First-principles data

Within RPBE harmonic vibrations, Ir(111) at 400 °C with a lattice strain of +1.5% is found to have a ν(C–O) of atop CO of 2043 1/cm.